Relaxed structures from a DFT study of Sc on Al's site next to a vacancy of Al in AlN (P63mc)

They can include metastable forms and reference structures, such as a clean host or a free molecule. Learned potentials proposed many of the starting structures, and made any amorphous part.

A periodic cell (Al148N150Sc, charge -1, net moment 2 μB), relaxed in r2SCAN:
299
Lattice="15.5355 0 0 -7.7677 13.4541 0 0 0 14.9367" pbc="T T T"
Al -0.002 1.794 0.001
Al 3.105 1.794 -0.001
Al 6.213 1.793 0.001
Al 9.318 1.792 0.003
Al 12.426 1.794 0
Al 4.658 4.486 0.001
Al 7.766 4.485 0.003
Al 10.873 4.485 0
Al -0.002 7.186 0.009
Al 6.211 7.175 0.003
Al 9.32 7.175 0
Al -1.547 9.86 0.009
Al 1.538 9.859 0.008
Al 7.766 9.866 0
Al -6.216 12.557 0.001
Al 6.212 12.557 0.002
N -0.003 1.791 1.899
N 3.104 1.793 1.897
N 6.212 1.793 1.9
N 9.317 1.79 1.903
N 12.425 1.789 1.897
N -1.558 4.476 1.889
N 1.55 4.477 1.891
N 4.658 4.485 1.9
N 7.764 4.484 1.902
N 10.87 4.482 1.899
N -3.115 7.172 1.89
N -0.002 7.177 1.905
N 3.104 7.172 1.882
N 6.208 7.176 1.903
N 9.315 7.174 1.899
N -4.671 9.868 1.889
N -1.555 9.865 1.905
N 1.534 9.856 1.918
N 4.657 9.871 1.886
N 7.761 9.867 1.897
N -6.219 12.557 1.899
N -3.116 12.56 1.891
N -0.006 12.557 1.882
N 3.108 12.553 1.886
N 6.211 12.556 1.902
Al 1.551 0.896 2.489
Al 4.657 0.895 2.487
Al 7.764 0.888 2.492
Al 10.872 0.888 2.49
Al 13.978 0.896 2.49
Al -0.005 3.587 2.487
Al 3.103 3.587 2.487
Al 6.21 3.586 2.49
Al 9.318 3.584 2.492
Al 12.425 3.584 2.487
Al -1.56 6.274 2.483
Al 1.551 6.276 2.478
Al 4.65 6.281 2.492
Al 7.762 6.279 2.492
Al 10.871 6.278 2.49
Al -3.115 8.967 2.483
Al 3.091 8.973 2.469
Al 6.204 8.972 2.49
Al 9.316 8.969 2.487
Al 1.548 11.646 2.469
Al -4.664 11.658 2.487
Al -1.558 11.661 2.478
Al 4.655 11.658 2.489
Al 7.764 11.659 2.49
Al -0.009 8.965 2.618
N 3.311 8.86 4.331
N 1.56 11.893 4.331
N 1.551 0.896 4.389
N 4.653 0.902 4.386
N 7.756 0.901 4.393
N 10.881 0.905 4.388
N 13.982 0.897 4.391
N -0.005 3.577 4.388
N 3.107 3.58 4.386
N 6.211 3.587 4.389
N 9.315 3.583 4.391
N 12.415 3.574 4.384
N -1.596 6.221 4.367
N 1.558 6.249 4.367
N 4.658 6.267 4.393
N 7.76 6.277 4.391
N 10.861 6.272 4.388
N -3.179 8.963 4.367
N 6.224 8.972 4.388
N 9.302 8.966 4.384
N -4.673 11.663 4.388
N -1.578 11.681 4.367
N 4.671 11.667 4.393
N 7.767 11.661 4.391
N -0.168 8.873 4.458
Al -0.028 7.12 4.935
Al -1.616 9.871 4.935
Al -0.001 1.791 4.981
Al 3.104 1.793 4.979
Al 6.205 1.795 4.98
Al 9.318 1.786 4.98
Al 12.429 1.795 4.983
Al -1.568 4.462 4.98
Al 1.55 4.471 4.978
Al 4.657 4.478 4.98
Al 7.764 4.484 4.979
Al 10.871 4.481 4.977
Al 3.08 7.142 5.005
Al -3.109 7.176 4.963
Al 6.205 7.178 4.98
Al 9.315 7.175 4.977
Al -4.688 9.867 4.98
Al 4.691 9.894 5.016
Al 7.768 9.868 4.983
Al -6.218 12.559 4.981
Al -3.121 12.562 4.978
Al -0.044 12.552 5.005
Al 3.146 12.571 5.016
Al 6.222 12.562 4.986
N 0.009 6.98 6.817
N -1.719 9.973 6.817
N 0.001 1.789 6.881
N 3.105 1.794 6.879
N 6.211 1.8 6.882
N 9.321 1.799 6.883
N 12.435 1.801 6.882
N -1.569 4.449 6.879
N 1.571 4.445 6.878
N 4.664 4.48 6.882
N 7.767 4.485 6.88
N 10.872 4.484 6.88
N -3.106 7.177 6.871
N 3.111 7.166 6.893
N 6.218 7.174 6.883
N 9.319 7.175 6.88
N -4.701 9.872 6.879
N 4.732 9.878 6.895
N 7.777 9.869 6.882
N -6.219 12.562 6.881
N -3.133 12.594 6.878
N -0.007 12.567 6.893
N 3.152 12.614 6.895
N 6.223 12.563 6.885
N 1.776 9.996 6.969
Sc 0.067 9.009 7.158
Al 1.553 0.898 7.47
Al 4.654 0.91 7.474
Al 7.766 0.904 7.474
Al 10.886 0.925 7.482
Al 13.983 0.9 7.472
Al 0 3.583 7.466
Al 3.115 3.577 7.474
Al 6.216 3.59 7.472
Al 9.319 3.592 7.469
Al 12.422 3.584 7.475
Al -1.56 6.245 7.457
Al 1.565 6.234 7.47
Al 4.665 6.274 7.474
Al 7.769 6.276 7.469
Al 10.878 6.281 7.463
Al -3.14 8.982 7.457
Al 3.178 8.982 7.467
Al 6.243 8.966 7.482
Al 9.314 8.968 7.475
Al -4.666 11.664 7.466
Al -1.587 11.694 7.47
Al 1.599 11.717 7.467
Al 4.67 11.667 7.485
Al 7.77 11.661 7.472
N 1.554 0.898 9.371
N 4.66 0.903 9.374
N 7.766 0.908 9.373
N 10.879 0.913 9.381
N 13.983 0.9 9.373
N 0.001 3.587 9.369
N 3.111 3.585 9.374
N 6.216 3.59 9.372
N 9.321 3.592 9.37
N 12.427 3.59 9.375
N -1.556 6.274 9.361
N 1.562 6.27 9.37
N 4.669 6.273 9.373
N 7.77 6.278 9.37
N 10.875 6.28 9.366
N -3.114 8.971 9.361
N 0.004 8.973 9.366
N 3.143 8.958 9.383
N 6.229 8.967 9.381
N 9.322 8.968 9.375
N -4.662 11.663 9.369
N -1.558 11.673 9.37
N 1.561 11.698 9.383
N 4.666 11.665 9.383
N 7.77 11.661 9.373
Al -3.102 7.179 9.948
Al 0.003 7.192 9.929
Al -1.539 9.862 9.929
Al 1.559 9.871 9.9
Al 0.001 1.796 9.959
Al 3.107 1.795 9.963
Al 6.213 1.797 9.962
Al 9.321 1.799 9.963
Al 12.432 1.8 9.966
Al -1.552 4.489 9.957
Al 1.554 4.484 9.96
Al 4.662 4.484 9.962
Al 7.769 4.486 9.961
Al 10.875 4.489 9.958
Al 3.111 7.174 9.958
Al 6.218 7.174 9.962
Al 9.324 7.175 9.958
Al -4.657 9.867 9.957
Al 4.672 9.866 9.967
Al 7.774 9.868 9.966
Al -6.213 12.558 9.959
Al -3.108 12.559 9.96
Al 0 12.563 9.958
Al 3.112 12.568 9.967
Al 6.218 12.56 9.963
N 0 7.172 11.843
N -1.557 9.87 11.843
N 1.561 9.871 11.833
N 0 1.794 11.859
N 3.106 1.794 11.862
N 6.213 1.797 11.861
N 9.32 1.797 11.862
N 12.43 1.797 11.864
N -1.554 4.485 11.858
N 1.554 4.482 11.859
N 4.661 4.484 11.861
N 7.767 4.485 11.861
N 10.873 4.486 11.859
N -3.107 7.177 11.853
N 3.108 7.172 11.861
N 6.216 7.174 11.862
N 9.321 7.175 11.859
N -4.661 9.867 11.858
N 4.668 9.869 11.866
N 7.77 9.868 11.864
N -6.215 12.559 11.859
N -3.11 12.56 11.859
N -0.003 12.561 11.861
N 3.112 12.564 11.866
N 6.218 12.56 11.861
Al 1.553 0.897 12.449
Al 4.66 0.897 12.448
Al 7.767 0.897 12.447
Al -0.001 3.589 12.446
Al 3.106 3.589 12.448
Al 12.429 3.591 12.447
Al -1.548 6.284 12.441
Al 1.548 6.281 12.441
Al 4.66 6.279 12.447
Al 10.877 6.281 12.445
Al -3.101 8.973 12.441
Al 0.005 8.973 12.417
Al 3.101 8.974 12.436
Al 9.324 8.969 12.447
Al -4.661 11.66 12.446
Al -1.555 11.655 12.441
Al 1.554 11.654 12.436
Al 4.663 11.663 12.447
Al 10.874 0.9 12.45
Al 13.983 0.899 12.45
Al 6.214 3.588 12.451
Al 9.321 3.589 12.451
Al 7.768 6.279 12.451
Al 6.216 8.969 12.45
Al 7.769 11.662 12.45
N 1.551 0.897 14.347
N 4.659 0.898 14.346
N 7.766 0.899 14.345
N 10.872 0.899 14.348
N 13.981 0.897 14.349
N -0.002 3.585 14.343
N 3.106 3.588 14.346
N 6.213 3.588 14.35
N 9.319 3.588 14.35
N 12.425 3.588 14.346
N -1.554 6.28 14.343
N 1.548 6.278 14.342
N 4.661 6.277 14.345
N 7.766 6.278 14.35
N 10.872 6.278 14.344
N -3.107 8.97 14.343
N -0.002 8.969 14.327
N 3.1 8.972 14.343
N 6.214 8.967 14.348
N 9.319 8.968 14.346
N -4.665 11.661 14.343
N -1.558 11.657 14.342
N 1.551 11.655 14.343
N 4.662 11.662 14.344
N 7.766 11.661 14.349
Al -1.555 4.486 14.932
Al 1.55 4.486 14.932
Al -3.107 7.176 14.932
Al 3.102 7.175 14.926
Al -4.661 9.866 14.932
Al 4.656 9.867 14.928
Al -3.109 12.555 14.932
Al -0.003 12.555 14.926
Al 3.105 12.554 14.928

A periodic cell (Al148N150Sc, charge -2, net moment 1 μB), relaxed in r2SCAN:
299
Lattice="15.5355 0 0 -7.7677 13.4541 0 0 0 14.9367" pbc="T T T"
Al -0.001 1.795 0.002
Al 3.106 1.796 0.001
Al 6.214 1.793 0.003
Al 9.32 1.792 0.005
Al 12.427 1.792 0.002
Al 4.659 4.49 0.003
Al 7.766 4.486 0.005
Al 10.874 4.486 0.002
Al 0.002 7.189 0.006
Al 6.209 7.177 0.006
Al 9.32 7.176 0.002
Al -1.54 9.858 0.007
Al 1.546 9.853 0.006
Al 7.763 9.864 0.002
Al -6.216 12.556 0.002
Al 6.211 12.554 0.003
N -0.002 1.792 1.9
N 3.105 1.793 1.897
N 6.214 1.792 1.901
N 9.32 1.789 1.904
N 12.426 1.789 1.898
N -1.556 4.476 1.89
N 1.551 4.476 1.89
N 4.66 4.484 1.899
N 7.767 4.483 1.903
N 10.871 4.481 1.9
N -3.114 7.171 1.891
N -0.001 7.178 1.902
N 3.104 7.167 1.869
N 6.21 7.176 1.902
N 9.317 7.173 1.9
N -4.67 9.868 1.889
N -1.552 9.865 1.903
N 1.54 9.851 1.904
N 4.664 9.875 1.871
N 7.764 9.866 1.896
N -6.217 12.558 1.899
N -3.115 12.56 1.892
N -0.003 12.556 1.876
N 3.111 12.553 1.878
N 6.215 12.558 1.9
Al 1.552 0.896 2.49
Al 4.659 0.895 2.489
Al 7.767 0.883 2.492
Al 10.873 0.882 2.491
Al 13.98 0.893 2.492
Al -0.001 3.589 2.489
Al 3.105 3.59 2.488
Al 6.21 3.587 2.493
Al 9.319 3.583 2.495
Al 12.427 3.583 2.489
Al -1.554 6.277 2.485
Al 1.559 6.283 2.479
Al 4.645 6.289 2.503
Al 7.76 6.281 2.495
Al 10.873 6.278 2.493
Al -3.11 8.968 2.485
Al 3.105 8.969 2.538
Al 6.197 8.975 2.5
Al 9.315 8.97 2.489
Al 1.554 11.634 2.46
Al 4.656 11.649 2.488
Al -4.663 11.657 2.489
Al -1.553 11.658 2.476
Al 7.764 11.657 2.491
Al 0.006 8.97 2.623
N 3.279 8.884 4.331
N 1.555 11.9 4.315
N 1.553 0.896 4.39
N 4.654 0.901 4.387
N 7.758 0.898 4.393
N 10.882 0.899 4.389
N 13.984 0.895 4.392
N -0.001 3.578 4.389
N 3.109 3.576 4.385
N 6.216 3.58 4.391
N 9.318 3.58 4.393
N 12.417 3.571 4.385
N -1.593 6.221 4.368
N 4.669 6.247 4.396
N 1.565 6.251 4.363
N 7.765 6.274 4.392
N 10.865 6.271 4.39
N -3.183 8.963 4.368
N 6.251 8.974 4.391
N 9.309 8.967 4.385
N -4.672 11.664 4.389
N -1.58 11.682 4.366
N 4.677 11.663 4.388
N 7.772 11.663 4.391
N -0.188 8.873 4.459
Al -0.015 7.125 4.937
Al -1.621 9.872 4.94
Al 0 1.791 4.981
Al 3.104 1.794 4.98
Al 6.208 1.793 4.981
Al 9.321 1.781 4.98
Al 12.429 1.789 4.982
Al -1.564 4.463 4.98
Al 1.558 4.483 4.976
Al 4.659 4.479 4.981
Al 7.765 4.483 4.978
Al 10.873 4.48 4.978
Al -3.103 7.177 4.964
Al 3.095 7.211 4.97
Al 6.2 7.182 4.972
Al 9.316 7.176 4.977
Al 4.648 9.848 4.977
Al -4.688 9.866 4.982
Al 7.769 9.866 4.983
Al -0.042 12.545 5.008
Al -6.218 12.559 4.982
Al -3.12 12.562 4.98
Al 3.148 12.552 5.011
Al 6.217 12.551 4.984
N 0.012 6.968 6.816
N -1.734 9.985 6.819
N 0 1.787 6.881
N 3.104 1.792 6.881
N 6.211 1.8 6.883
N 9.321 1.799 6.884
N 12.433 1.798 6.882
N -1.571 4.445 6.879
N 1.573 4.441 6.877
N 4.665 4.475 6.884
N 7.768 4.484 6.88
N 10.873 4.484 6.881
N -3.104 7.178 6.873
N 3.113 7.164 6.885
N 6.221 7.173 6.881
N 9.321 7.174 6.881
N -4.704 9.873 6.882
N 4.723 9.875 6.883
N 7.778 9.871 6.885
N -6.22 12.563 6.882
N -3.136 12.597 6.88
N -0.012 12.572 6.895
N 3.143 12.607 6.892
N 6.22 12.561 6.885
N 1.726 9.988 7.136
Sc 0.06 9.009 7.169
Al 1.553 0.898 7.469
Al 4.654 0.912 7.475
Al 7.765 0.905 7.475
Al 10.884 0.917 7.479
Al 13.982 0.896 7.469
Al 0.002 3.584 7.463
Al 3.116 3.577 7.472
Al 6.216 3.591 7.471
Al 9.32 3.591 7.469
Al 12.423 3.581 7.474
Al -1.554 6.244 7.455
Al 1.574 6.239 7.458
Al 4.66 6.278 7.461
Al 7.767 6.278 7.466
Al 10.88 6.282 7.462
Al -3.141 8.985 7.459
Al 3.162 8.984 7.457
Al 6.232 8.969 7.468
Al 9.311 8.968 7.475
Al -4.667 11.664 7.466
Al -1.588 11.696 7.473
Al 1.589 11.716 7.496
Al 4.661 11.653 7.473
Al 7.767 11.66 7.47
N 1.554 0.898 9.372
N 4.659 0.904 9.377
N 7.763 0.915 9.376
N 10.882 0.917 9.38
N 13.983 0.9 9.372
N 0.001 3.585 9.368
N 3.111 3.583 9.375
N 6.217 3.59 9.372
N 9.322 3.593 9.371
N 12.427 3.589 9.375
N -1.56 6.268 9.361
N 1.562 6.267 9.366
N 4.672 6.268 9.368
N 7.772 6.277 9.369
N 10.875 6.279 9.366
N 3.162 8.944 9.391
N -3.12 8.971 9.364
N -0.022 8.96 9.387
N 6.233 8.967 9.374
N 9.322 8.968 9.376
N -4.663 11.663 9.371
N -1.56 11.676 9.375
N 1.557 11.733 9.411
N 4.664 11.665 9.379
N 7.77 11.662 9.373
Al 1.559 9.871 9.822
Al -3.101 7.179 9.948
Al 0.001 7.188 9.93
Al -1.544 9.861 9.935
Al 0.001 1.796 9.958
Al 3.106 1.796 9.964
Al 6.212 1.8 9.963
Al 9.322 1.799 9.962
Al 12.433 1.8 9.965
Al -1.552 4.488 9.956
Al 1.555 4.486 9.956
Al 4.663 4.485 9.958
Al 7.769 4.487 9.959
Al 10.876 4.488 9.958
Al 3.114 7.172 9.953
Al 6.216 7.175 9.954
Al 9.324 7.175 9.957
Al -4.66 9.867 9.958
Al 4.673 9.863 9.961
Al 7.772 9.867 9.961
Al -6.214 12.558 9.958
Al -3.109 12.56 9.962
Al -0.004 12.57 9.969
Al 3.114 12.573 9.973
Al 6.215 12.558 9.958
N 0 7.166 11.844
N -1.563 9.873 11.848
N 1.561 9.872 11.803
N 0.001 1.794 11.858
N 3.106 1.794 11.862
N 6.212 1.798 11.863
N 9.321 1.798 11.862
N 12.432 1.798 11.864
N -1.554 4.484 11.858
N 1.554 4.48 11.857
N 4.663 4.483 11.859
N 7.768 4.486 11.861
N 10.874 4.486 11.859
N -3.107 7.176 11.853
N 3.109 7.166 11.857
N 6.217 7.174 11.855
N 9.322 7.174 11.858
N -4.662 9.868 11.859
N 4.673 9.871 11.861
N 7.772 9.868 11.861
N -6.215 12.559 11.859
N -3.112 12.562 11.861
N -0.009 12.565 11.869
N 3.118 12.568 11.87
N 6.22 12.562 11.858
Al 1.553 0.897 12.449
Al 4.66 0.898 12.45
Al 13.983 0.897 12.449
Al 0.001 3.589 12.445
Al 3.107 3.59 12.447
Al 12.43 3.591 12.448
Al -1.547 6.284 12.442
Al 1.55 6.281 12.439
Al 4.659 6.281 12.445
Al 7.767 6.28 12.45
Al 10.878 6.281 12.446
Al -3.1 8.973 12.443
Al 0.012 8.976 12.399
Al 3.097 8.977 12.415
Al 6.215 8.969 12.447
Al 9.322 8.969 12.447
Al 1.555 11.646 12.419
Al -4.661 11.66 12.447
Al -1.556 11.656 12.445
Al 4.665 11.661 12.445
Al 7.768 11.661 12.448
Al 7.767 0.898 12.451
Al 10.876 0.9 12.452
Al 6.213 3.59 12.451
Al 9.321 3.59 12.451
N 1.552 0.897 14.348
N 4.66 0.898 14.348
N 7.767 0.901 14.347
N 10.873 0.901 14.348
N 13.982 0.897 14.348
N -0.001 3.585 14.343
N 3.108 3.588 14.345
N 12.426 3.588 14.347
N -1.553 6.279 14.343
N 1.548 6.277 14.337
N 4.664 6.277 14.34
N 7.766 6.278 14.349
N 10.873 6.278 14.345
N -3.107 8.969 14.344
N 0 8.969 14.315
N 3.102 8.971 14.322
N 6.216 8.966 14.342
N 9.32 8.968 14.345
N -4.664 11.661 14.344
N -1.559 11.657 14.343
N 1.553 11.653 14.332
N 4.666 11.663 14.337
N 7.768 11.66 14.347
N 6.214 3.588 14.35
N 9.32 3.588 14.351
Al -1.552 4.487 14.934
Al 1.552 4.489 14.933
Al -3.105 7.176 14.934
Al 3.104 7.181 14.926
Al -4.66 9.865 14.933
Al 4.652 9.864 14.928
Al -3.107 12.554 14.934
Al 0.001 12.551 14.921
Al 3.106 12.55 14.922

A periodic cell (Al148N150Sc, charge -3), relaxed in r2SCAN:
299
Lattice="15.5355 0 0 -7.7677 13.4541 0 0 0 14.9367" pbc="T T T"
Al -0.004 1.794 0.003
Al 3.107 1.795 0.001
Al 6.217 1.79 0.005
Al 9.319 1.788 0.009
Al 12.423 1.79 0.004
Al 4.658 4.49 0.005
Al 7.766 4.485 0.007
Al 10.874 4.484 0.004
Al 0.004 7.198 0.008
Al 6.207 7.178 0.009
Al 9.32 7.176 0.004
Al -1.533 9.86 0.008
Al 1.546 9.863 0.015
Al 7.76 9.865 0.004
Al -6.217 12.555 0.003
Al 6.206 12.553 0.004
N -0.003 1.791 1.9
N 3.103 1.793 1.897
N 6.212 1.794 1.898
N 9.318 1.791 1.904
N 12.426 1.791 1.896
N -1.556 4.477 1.889
N 1.55 4.475 1.89
N 4.659 4.484 1.898
N 7.766 4.485 1.904
N 10.871 4.483 1.901
N -3.114 7.172 1.891
N -0.001 7.182 1.906
N 3.103 7.167 1.867
N 6.209 7.176 1.904
N 9.317 7.174 1.901
N -4.67 9.869 1.889
N -1.549 9.864 1.906
N 1.541 9.86 1.906
N 4.661 9.874 1.871
N 7.763 9.867 1.896
N -6.219 12.557 1.9
N -3.118 12.561 1.89
N -0.01 12.559 1.867
N 3.113 12.555 1.871
N 6.215 12.558 1.898
Al 1.551 0.896 2.49
Al 4.661 0.896 2.489
Al 7.768 0.875 2.505
Al 10.869 0.874 2.503
Al 13.975 0.892 2.493
Al -0.002 3.589 2.49
Al 3.105 3.59 2.489
Al 6.209 3.586 2.495
Al 9.318 3.58 2.498
Al 12.427 3.582 2.491
Al -1.552 6.28 2.485
Al 1.56 6.285 2.478
Al 4.641 6.291 2.505
Al 7.758 6.281 2.498
Al 10.874 6.279 2.495
Al -3.106 8.972 2.485
Al 6.19 8.977 2.503
Al 9.314 8.972 2.491
Al -4.661 11.659 2.49
Al -1.545 11.664 2.478
Al 4.644 11.652 2.491
Al 7.76 11.658 2.493
Al 0.02 8.982 2.64
Al 3.095 8.975 2.556
Al 1.551 11.648 2.556
N 3.285 8.86 4.339
N 1.547 11.87 4.339
N 1.551 0.896 4.39
N 4.648 0.906 4.386
N 7.736 0.931 4.397
N 10.898 0.928 4.392
N 13.987 0.897 4.392
N -0.001 3.576 4.39
N 3.108 3.574 4.386
N 6.211 3.587 4.392
N 9.318 3.588 4.394
N 12.422 3.579 4.386
N -1.595 6.216 4.367
N 1.567 6.243 4.363
N 4.673 6.235 4.397
N 7.765 6.277 4.394
N 10.866 6.274 4.392
N -3.183 8.966 4.367
N 6.252 8.976 4.392
N 9.31 8.969 4.386
N -4.672 11.667 4.39
N -1.579 11.691 4.363
N 4.67 11.666 4.386
N 7.769 11.666 4.392
N -0.194 8.858 4.48
Al -0.015 7.112 4.935
Al -1.617 9.886 4.935
Al -0.002 1.789 4.982
Al 3.103 1.792 4.98
Al 6.205 1.798 4.982
Al 9.319 1.774 4.97
Al 12.429 1.793 4.981
Al -1.564 4.462 4.981
Al 1.558 4.479 4.977
Al 4.659 4.476 4.982
Al 7.763 4.483 4.977
Al 10.874 4.48 4.976
Al -3.099 7.181 4.963
Al 3.104 7.202 4.967
Al 6.195 7.185 4.97
Al 9.316 7.178 4.976
Al -4.686 9.87 4.981
Al 4.631 9.85 4.968
Al 7.766 9.869 4.981
Al 0.02 12.542 4.967
Al 3.077 12.541 4.968
Al -6.22 12.559 4.982
Al -3.11 12.565 4.977
Al 6.201 12.551 4.98
N 0.014 6.957 6.815
N -1.737 9.989 6.815
N 0 1.786 6.883
N 3.101 1.792 6.882
N 6.204 1.805 6.886
N 9.32 1.802 6.882
N 12.437 1.802 6.884
N -1.57 4.444 6.881
N 1.573 4.437 6.879
N 4.664 4.472 6.886
N 7.767 4.485 6.881
N 10.874 4.486 6.881
N -3.102 7.179 6.873
N 3.116 7.152 6.886
N 6.22 7.172 6.882
N 9.321 7.176 6.881
N -4.705 9.874 6.881
N 4.721 9.873 6.879
N 7.778 9.871 6.884
N -6.222 12.562 6.883
N -3.14 12.6 6.879
N -0.017 12.578 6.886
N 3.142 12.607 6.879
N 6.219 12.561 6.885
Sc 0.058 9.004 7.131
N 1.722 9.965 7.33
Al 1.552 0.897 7.469
Al 4.653 0.912 7.474
Al 7.762 0.902 7.463
Al 10.884 0.911 7.465
Al 13.979 0.894 7.467
Al 0.001 3.582 7.464
Al 3.116 3.575 7.474
Al 6.216 3.59 7.472
Al 9.32 3.589 7.465
Al 12.422 3.58 7.474
Al -1.553 6.243 7.457
Al 1.576 6.235 7.461
Al 4.662 6.273 7.463
Al 7.767 6.279 7.465
Al 10.881 6.283 7.461
Al -3.139 8.989 7.457
Al 3.183 8.963 7.47
Al 6.23 8.971 7.465
Al 9.311 8.97 7.474
Al -4.666 11.665 7.464
Al -1.581 11.703 7.461
Al 1.586 11.731 7.47
Al 4.65 11.655 7.46
Al 7.763 11.661 7.467
N 1.553 0.898 9.373
N 4.656 0.904 9.377
N 7.759 0.921 9.37
N 10.884 0.922 9.372
N 13.983 0.9 9.372
N 0 3.584 9.37
N 3.111 3.582 9.377
N 6.218 3.591 9.374
N 9.322 3.595 9.369
N 12.427 3.591 9.376
N -1.562 6.263 9.362
N 1.562 6.264 9.368
N 4.677 6.26 9.37
N 7.773 6.277 9.369
N 10.875 6.28 9.366
N -0.047 8.943 9.372
N 3.195 8.919 9.401
N -3.126 8.971 9.362
N 6.24 8.966 9.372
N 9.322 8.968 9.376
N -4.665 11.664 9.37
N -1.563 11.677 9.368
N 4.664 11.663 9.372
N 7.77 11.662 9.372
N 1.553 11.763 9.401
Al 1.563 9.873 9.679
Al -3.1 7.181 9.947
Al -0.001 7.188 9.928
Al -1.544 9.861 9.928
Al -0.001 1.794 9.958
Al 3.105 1.794 9.964
Al 6.213 1.8 9.96
Al 9.321 1.797 9.954
Al 12.431 1.8 9.961
Al -1.553 4.486 9.957
Al 1.554 4.485 9.958
Al 4.664 4.482 9.96
Al 7.77 4.487 9.958
Al 10.875 4.488 9.957
Al 3.119 7.163 9.961
Al 6.216 7.176 9.954
Al 9.324 7.176 9.957
Al -4.66 9.868 9.957
Al 4.678 9.862 9.963
Al 7.773 9.867 9.961
Al -6.215 12.557 9.958
Al -3.107 12.559 9.958
Al -0.006 12.575 9.961
Al 3.111 12.576 9.963
Al 6.211 12.556 9.954
N 0 7.164 11.843
N -1.564 9.874 11.843
N 1.561 9.871 11.763
N 0 1.793 11.858
N 3.105 1.793 11.863
N 6.211 1.799 11.861
N 9.321 1.799 11.856
N 12.431 1.798 11.861
N -1.554 4.484 11.86
N 1.553 4.478 11.858
N 4.662 4.481 11.861
N 7.768 4.486 11.86
N 10.874 4.487 11.859
N -3.107 7.177 11.854
N 3.109 7.16 11.862
N 6.217 7.174 11.856
N 9.322 7.175 11.859
N -4.662 9.868 11.86
N 4.677 9.873 11.861
N 7.772 9.868 11.861
N -6.216 12.559 11.858
N -3.114 12.562 11.858
N -0.013 12.568 11.862
N 3.12 12.57 11.861
N 6.22 12.562 11.855
Al 1.552 0.897 12.45
Al 4.661 0.897 12.449
Al 7.768 0.896 12.448
Al 10.873 0.897 12.449
Al 13.98 0.896 12.448
Al 0 3.589 12.446
Al 3.107 3.59 12.449
Al 12.429 3.59 12.448
Al -1.545 6.286 12.443
Al 1.548 6.282 12.441
Al 4.659 6.281 12.448
Al 10.879 6.282 12.446
Al -3.097 8.975 12.443
Al 0.024 8.984 12.381
Al 3.086 8.984 12.396
Al 6.213 8.969 12.449
Al 9.323 8.97 12.448
Al 1.554 11.636 12.396
Al -4.661 11.661 12.446
Al -1.554 11.655 12.441
Al 4.661 11.662 12.444
Al 7.766 11.661 12.448
Al 6.214 3.589 12.452
Al 9.321 3.587 12.45
Al 7.766 6.28 12.45
N 1.551 0.896 14.348
N 4.659 0.898 14.346
N 7.767 0.902 14.341
N 10.872 0.901 14.343
N 13.981 0.897 14.346
N -0.002 3.584 14.343
N 3.107 3.587 14.346
N 6.214 3.588 14.35
N 9.32 3.588 14.35
N 12.426 3.588 14.346
N -1.553 6.281 14.345
N 1.547 6.276 14.338
N 4.664 6.277 14.341
N 7.766 6.278 14.35
N 10.873 6.278 14.345
N -3.106 8.971 14.345
N 0.003 8.972 14.306
N 3.099 8.974 14.312
N 6.215 8.966 14.343
N 9.319 8.968 14.346
N -4.665 11.662 14.343
N -1.56 11.657 14.338
N 1.552 11.653 14.312
N 4.664 11.663 14.333
N 7.766 11.661 14.346
Al -1.553 4.488 14.934
Al 1.551 4.49 14.935
Al -3.104 7.178 14.935
Al 3.102 7.188 14.925
Al -4.659 9.866 14.934
Al 4.646 9.865 14.928
Al 0.007 12.547 14.925
Al 3.098 12.546 14.928
Al -3.104 12.553 14.935
